Computed values

Formula; Case; Theory; Remark; E_pot relative to the resting slab plus the isolated projectile [eV]
α-quartz SiO2(0001) with 9.7 geminal silanols per nm², after adding 2.8 HCl per nm²; one impact of a neutral 50 eV Ar atom, incident along the normal, on a line that passes 1.88 Å from Cl 2.1 Å above the top and 0.48 Å from H 0.6 Å above the top, slab at 0 K, at the moment of the greatest force on the projectile; r2SCAN+rVV10 on r2SCAN geometries; "not checked against measurements; one trajectory, not a mean"; 14.72
Si3N4 (amorphous, rearranged, with NH2 and NH); one impact of a neutral 25 eV Cl atom, incident along the normal, on a line that passes 1.12 Å from N 4.2 Å below the top and 0.41 Å from Si 5.2 Å below the top, slab at 0 K, at the moment of the greatest force on the projectile; PBEsol on r2SCAN geometries; "not checked against measurements; one trajectory, not a mean; a learned potential made the glass"; 9.89
uncovered (-111) face of HfO2 in the monoclinic phase; one impact of a neutral 50 eV Ar atom, incident at 30° from the normal, on a line that passes 1.97 Å from O 1.0 Å below the top and 0.48 Å from Hf 1.5 Å below the top, slab at 0 K, at the moment of the greatest force on the projectile; PBEsol on r2SCAN geometries; "not checked against measurements; one trajectory, not a mean"; 34.06
freestanding 1LG; one impact of a neutral 15 eV Ar atom, incident along the normal, aimed at a point 0.1 Å from the middle of the widest gap between the top atoms, on a line that passes 1.32 Å from C at the top and 1.36 Å from C at the top, slab at 0 K, at the moment of the greatest force on the projectile; RPBE on r2SCAN geometries; "not checked against measurements; one trajectory, not a mean"; 10.00
Si(100)-2×1 fully covered by F-Si-Si-F dimers; one impact of a neutral 50 eV Ar atom, incident at 75° from the normal, on a line that passes 1.24 Å from F 1.5 Å above the top and 0.74 Å from F 1.5 Å above the top, slab at 0 K, at the moment of the greatest force on the projectile; r2SCAN meta-GGA; "not checked against measurements; one trajectory, not a mean"; 5.99
ML WSe2; one impact of a neutral 15 eV Ar atom, incident along the normal, on a line that passes 0.51 Å from Se at the top and 1.48 Å from W 1.7 Å below the top, slab at 0 K, at the moment of the greatest force on the projectile; r2SCAN meta-GGA; "not checked against measurements; one trajectory, not a mean"; 9.66
initially bare Cu(111) after adding 9.1 Cl per nm²; one impact of a neutral 15 eV Ar atom, incident along the normal, on a line that passes 0.84 Å from Cl 1.6 Å above the top and 0.17 Å from Cu 0.4 Å below the top, slab at 0 K, at the moment of the greatest force on the projectile; PBEsol on r2SCAN geometries; "not checked against measurements; one trajectory, not a mean"; 5.80
ML WS2; one impact of a neutral 25 eV Ar atom, incident along the normal, on a line that passes 1.08 Å from S at the top and 1.12 Å from W 1.6 Å below the top, slab at 0 K, at the moment of the greatest force on the projectile; r2SCAN+rVV10 on r2SCAN geometries; "not checked against measurements; one trajectory, not a mean"; 10.64
clean W(110); one impact of a neutral 50 eV Ar atom, incident at 75° from the normal, on a line that passes 1.79 Å from W at the top and 1.24 Å from W at the top, slab at 0 K, at the moment of the greatest force on the projectile; PBEsol on r2SCAN geometries; "not checked against measurements; one trajectory, not a mean"; 2.70
OH-covered α-Al2O3(0001), 15.3 bridging OH per nm²; one impact of a neutral 50 eV Ar atom, incident along the normal, on a line that passes 1.44 Å from H 0.8 Å above the top and 0.95 Å from O at the top, slab at 0 K, at the moment of the greatest force on the projectile; r2SCAN+rVV10 on r2SCAN geometries; "not checked against measurements; one trajectory, not a mean"; 12.29
bare TiN(100); one impact of a neutral 50 eV Ar atom, incident along the normal, aimed at a point 0.1 Å from the highest atom, which is N, on a line that passes 0.10 Å from N at the top and 0.10 Å from Ti 2.2 Å below the top, slab at 0 K, at the moment of the greatest force on the projectile; PBEsol on r2SCAN geometries; "not checked against measurements; one trajectory, not a mean"; 18.99
clean MgO(100) surface; one impact of a neutral 25 eV Ar atom, incident along the normal, on a line that passes 1.09 Å from O at the top and 1.11 Å from Mg at the top, slab at 0 K, at the moment of the greatest force on the projectile; r2SCAN+rVV10 on r2SCAN geometries; "not checked against measurements; one trajectory, not a mean"; 11.28